PBEsol predicts that the band of the C-H stretch of CH2 bonded to C and N (the lower in wavenumber of 2 such; one mode per cell) at the reacting site after the step O-H* + SiMe3(NEt2) → O-SiMe2(NEt2)* + CH4 on (101) surface of α-cristobalite SiO₂ with 4.9 Q³ silanols/nm² (computational cell 1.6 nm² in area) (remark: such values missed their lab check in r2SCAN+rVV10; the product may have lower forms) has a harmonic frequency ω of 2911 1/cm.

PBEsol at r²SCAN's lattice predicts that C on O's site next to Sc on Hf's site in HfO2 in Pca21 (charge +2, at a 3-fold site of O, C1 symmetry, local vibrational mode: the highest of 2) (remark: its lab check passed, but had no case like this) has a harmonic frequency ω of 1072 1/cm.

PBEsol gives the band of the O-H stretch of OH bonded to Ga and In (2 modes per cell) at the reacting site before the step O-H* + O-AlCl2* → (O)2AlCl* + HCl (earlier: AlCl3 monomer binds at O-H and loses Cl as HCl) on a-InGaZnO₄ (6.9 OH/nm²) (computational cell 1.2 nm² in area) (remark: such values missed their lab check in r2SCAN+rVV10; one small patch, and a learned potential made the glass; other bonds also changed, which the equation doesn't show) an intensity-weighted average harmonic wavenumber of 3645 1/cm.

PBEsol gives the band of the symmetric C-H stretch of CH3 bonded to N (mixed with the C-H stretch of CH2 bonded to C and N; one mode per cell) at the reacting site before the step N-Hf(NH2)(NEtMe)2* + NH3 → N-Hf(NH2)2(NEtMe)* + HNEtMe (earlier: Hf(NEtMe)4 binds at N-H and loses NEtMe as HNEtMe, then NH3 replaces the grafted group's NEtMe with NH2, releasing HNEtMe) on β-Si₃N₄(0001) functionalized with NH₂ at 6.0/nm² and NH at 6.0/nm² (computational cell 1.5 nm² in area) (remark: such values missed their lab check in r2SCAN+rVV10) a harmonic frequency ω of 2842 1/cm.

r²SCAN+rVV10 gives the band of the Si-O stretch of OH bonded to Si (one mode per cell) on OH-functionalized Si(111) surface with one group bonded to each top-layer Si (computational cell 1.2 nm² in area) (remark: an idealized termination) a harmonic frequency ω of 858 1/cm and an ω_harm (D in place of H) of 855 1/cm.

rev-vdW-DF2 gives the band of the Ge-H stretch of GeH bonded to Ge and two Si (one mode per cell) at the reacting site before the step O-H* + SiMe3(NMe2) → O-SiMe3* + HNMe2 on Si0.5Ge0.5(100), with OH on each dimer's Si and H on its Ge, on alternate sides of the row (1.2 nm² cell) (remark: one random arrangement of the alloy) a harmonic frequency ω of 1948 1/cm.

r2SCAN predicts that N on O's site next to a vacancy of O in α-Al2O3 in R-3c (charge +3, C2 symmetry, local vibrational mode: the only one) (remark: its lab check passed, but had no case like this) has a harmonic frequency ω of 1040 1/cm and a localised-mode wavenumber in the harmonic approximation for ¹⁵N rather than ¹⁴N on the defect's N site of 1012 1/cm.

PBEsol gives the band of the antisymmetric Mo-N stretch of N bonded to C and three Mo (the lower in wavenumber of 2 such; one mode per cell) at the reacting site after the step NMe2* → NMe* + CH3* (earlier: NMe2 is adsorbed alone) on bare Mo(110) (1.1 nm² cell) (remark: such values missed their lab check in r2SCAN+rVV10; the product may have lower forms) a harmonic frequency ω of 366 1/cm.